{"formula": "monoclinic Zn3HgV4O14 (zinc mercury vanadium oxide)", "sg": "C2", "xc": "PBEsol+DMFT", "largest paramagnetic-state d-shell local moment at long times [μ_B]": 0.035, "largest instantaneous d-shell moment m_inst [μ_B]": 1.471}